Computed values

Crystal  Case  Method  Remark  Result
O-covered Cu(110) at a coverage of 8.4 O atoms/nm², starting from the clean surface  lateral cell area of 0.72 nm²  rev-vdW-DF2//r²SCAN+rVV10  a rebuilt layer, which a real surface needn't reach; r2SCAN+rVV10 missed its lab check on level shifts  work function 5.01 eV; change in work function from the unmodified surface 0.29 eV
initially bare Mo(110), after adsorbing 10.7 N per nm²  0.84 nm² cell  r²SCAN+rVV10  a rebuilt layer, which a real surface needn't reach; this method missed its lab check on level shifts  work function 4.52 eV; change in work function from the unmodified surface -0.14 eV
bare (0001) face of ruthenium  full inhibitor layer of pentanenitrile (bound by BuCN → C5H8N* + ½ H2), grafting density 2.5 molecules/nm², 1.57 nm² simulation cell  r²SCAN+rVV10  -  work function 3.71 eV